Relaxed structures from a DFT study of Al substituting for Rh at the Σ3 (111)[1-10] symmetric tilt grain boundary in CsCl-type RhAl

They can include metastable forms and reference structures, such as a clean host or a free molecule. Learned potentials proposed many of the starting structures, and made any amorphous part.

A slab (57 Al and 55 Rh atoms), relaxed in r2SCAN with the first 20 atoms held:
112
Lattice="8.4246 0 0 4.2123 7.2959 0 0 0 36.31" pbc="T T F"
Rh 4.208 2.438 16.63
Rh 8.42 2.438 16.63
Rh 6.314 6.086 16.63
Rh 10.526 6.086 16.63
Al 4.208 0.006 17.323
Al 8.421 0.006 17.323
Al 6.314 3.654 17.323
Al 10.527 3.654 17.323
Rh 2.102 1.222 18.542
Rh 6.314 1.222 18.542
Rh 4.208 4.87 18.542
Rh 8.42 4.87 18.542
Al 4.208 0.006 19.759
Al 8.421 0.006 19.759
Al 6.314 3.654 19.759
Al 10.527 3.654 19.759
Rh 4.208 2.438 20.448
Rh 8.42 2.438 20.448
Rh 6.314 6.086 20.448
Rh 10.526 6.086 20.448
Al 2.102 1.221 5.701
Rh 4.137 2.395 6.463
Rh 8.492 2.395 6.463
Rh 10.527 6.085 6.484
Rh 6.315 6.169 6.461
Al 6.315 3.653 7.101
Al 10.527 3.704 7.122
Al 8.465 7.274 7.123
Al 12.588 7.274 7.123
Rh 6.315 1.252 8.062
Rh 4.236 4.853 8.061
Rh 8.393 4.853 8.061
Rh 2.102 1.22 8.168
Al 4.218 2.442 8.898
Al 8.412 2.442 8.898
Al 6.315 6.074 8.897
Al 10.527 6.085 8.871
Rh 4.204 0.008 9.787
Rh 8.425 0.008 9.787
Rh 10.527 3.649 9.787
Rh 6.315 3.654 9.801
Al 6.315 1.22 10.581
Al 4.207 4.87 10.58
Al 8.422 4.87 10.58
Al 2.102 1.221 10.657
Rh 4.21 2.44 11.503
Rh 8.419 2.44 11.503
Rh 6.314 6.083 11.502
Rh 10.527 6.086 11.486
Al 4.212 0.004 12.318
Al 8.417 0.004 12.318
Al 6.314 3.653 12.321
Al 10.527 3.657 12.318
Rh 2.102 1.222 13.213
Rh 6.314 1.22 13.197
Rh 4.206 4.871 13.197
Rh 8.422 4.871 13.197
Al 4.209 2.438 14.077
Al 8.419 2.438 14.077
Al 6.314 6.084 14.077
Al 10.527 6.086 14.072
Rh 4.208 0.005 14.877
Rh 8.42 0.005 14.877
Rh 6.314 3.654 14.876
Rh 10.527 3.654 14.877
Al 2.102 1.222 15.842
Al 6.314 1.221 15.835
Al 4.207 4.87 15.834
Al 8.421 4.87 15.834
Al 2.102 1.222 21.245
Al 6.314 1.224 21.238
Al 4.21 4.869 21.238
Al 8.418 4.869 21.238
Rh 4.206 0.006 22.21
Rh 8.422 0.006 22.21
Rh 6.314 3.653 22.204
Rh 10.526 3.651 22.21
Al 4.206 2.436 23.008
Al 8.421 2.436 23.008
Al 6.314 6.087 23.007
Al 10.526 6.086 22.97
Rh 2.101 1.221 23.897
Rh 6.314 1.229 23.883
Rh 4.215 4.864 23.882
Rh 8.412 4.864 23.882
Al 0.004 0.009 24.761
Al 4.198 0.009 24.761
Al 10.526 3.643 24.762
Al 6.314 3.652 24.751
Rh 10.526 6.085 25.519
Rh 4.196 2.428 25.61
Rh 8.431 2.428 25.61
Rh 6.313 6.096 25.61
Al 6.313 1.226 26.459
Al 4.213 4.863 26.458
Al 8.414 4.863 26.459
Al 2.101 1.22 26.56
Rh 0.017 0.015 27.319
Rh 4.186 0.015 27.319
Rh 2.101 3.626 27.317
Rh 6.313 3.651 27.271
Al 10.526 6.08 27.967
Al 4.177 2.418 28.255
Al 8.45 2.418 28.255
Al 6.314 6.113 28.252
Rh 6.314 1.248 28.991
Rh 4.232 4.853 28.991
Rh 8.395 4.853 28.991
Al 6.313 3.646 29.798
Al 10.526 4.179 29.875
Al 8.88 7.033 29.873
Al 12.171 7.033 29.873

A slab (56 Al and 56 Rh atoms), relaxed in r2SCAN with the first 20 atoms held:
112
Lattice="8.4246 0 0 4.2123 7.2959 0 0 0 36.31" pbc="T T F"
Rh 4.208 2.438 16.63
Rh 8.42 2.438 16.63
Rh 6.314 6.086 16.63
Rh 10.526 6.086 16.63
Al 4.208 0.006 17.323
Al 8.421 0.006 17.323
Al 6.314 3.654 17.323
Al 10.527 3.654 17.323
Rh 2.102 1.222 18.542
Rh 6.314 1.222 18.542
Rh 4.208 4.87 18.542
Rh 8.42 4.87 18.542
Al 4.208 0.006 19.759
Al 8.421 0.006 19.759
Al 6.314 3.654 19.759
Al 10.527 3.654 19.759
Rh 4.208 2.438 20.448
Rh 8.42 2.438 20.448
Rh 6.314 6.086 20.448
Rh 10.526 6.086 20.448
Rh 2.103 1.223 5.488
Rh 4.162 2.412 6.514
Rh 8.467 2.412 6.514
Rh 6.315 6.14 6.514
Rh 10.527 6.085 6.489
Al 4.217 0.001 7.081
Al 8.413 0.001 7.081
Al 6.315 3.654 7.061
Al 10.527 3.663 7.081
Rh 2.102 1.22 8.123
Rh 6.315 1.247 8.083
Rh 4.23 4.856 8.083
Rh 8.399 4.856 8.083
Al 4.217 2.442 8.911
Al 8.412 2.442 8.911
Al 6.315 6.075 8.911
Al 10.527 6.085 8.867
Rh 4.202 0.009 9.789
Rh 8.427 0.009 9.789
Rh 10.527 3.645 9.79
Rh 6.314 3.653 9.799
Al 2.102 1.221 10.633
Al 6.314 1.218 10.585
Al 4.206 4.87 10.585
Al 8.422 4.87 10.585
Rh 4.213 2.44 11.506
Rh 8.416 2.44 11.506
Rh 6.314 6.08 11.505
Rh 10.527 6.085 11.481
Al 4.21 0.004 12.316
Al 8.419 0.004 12.316
Al 6.314 3.653 12.32
Al 10.527 3.655 12.316
Rh 2.102 1.222 13.206
Rh 6.314 1.218 13.199
Rh 4.204 4.872 13.199
Rh 8.424 4.872 13.199
Al 4.209 2.438 14.077
Al 8.419 2.438 14.077
Al 6.314 6.085 14.077
Al 10.526 6.085 14.072
Rh 4.208 0.006 14.877
Rh 8.42 0.006 14.877
Rh 6.314 3.654 14.876
Rh 10.526 3.653 14.877
Al 2.102 1.222 15.838
Al 6.314 1.221 15.834
Al 4.207 4.87 15.833
Al 8.421 4.87 15.833
Al 2.102 1.222 21.245
Al 6.314 1.224 21.238
Al 4.21 4.869 21.238
Al 8.418 4.869 21.238
Rh 4.206 0.006 22.21
Rh 8.422 0.006 22.21
Rh 6.314 3.653 22.204
Rh 10.526 3.651 22.21
Al 4.206 2.435 23.008
Al 8.422 2.435 23.008
Al 6.314 6.087 23.007
Al 10.526 6.085 22.97
Rh 2.102 1.221 23.897
Rh 6.314 1.229 23.883
Rh 4.215 4.863 23.882
Rh 8.413 4.863 23.882
Al 0.005 0.008 24.761
Al 4.198 0.008 24.761
Al 10.526 3.642 24.762
Al 6.314 3.651 24.75
Rh 10.526 6.084 25.519
Rh 4.197 2.428 25.611
Rh 8.431 2.428 25.611
Rh 6.314 6.095 25.61
Al 6.314 1.226 26.459
Al 4.213 4.862 26.458
Al 8.415 4.862 26.458
Al 2.102 1.219 26.561
Rh 0.017 0.014 27.319
Rh 4.186 0.014 27.319
Rh 2.102 3.625 27.317
Rh 6.314 3.65 27.271
Al 10.526 6.08 27.967
Al 4.178 2.417 28.255
Al 8.45 2.417 28.255
Al 6.314 6.113 28.252
Rh 6.314 1.248 28.99
Rh 4.232 4.852 28.99
Rh 8.395 4.852 28.99
Al 6.314 3.646 29.797
Al 10.526 4.178 29.874
Al 8.88 7.033 29.872
Al 12.172 7.033 29.872
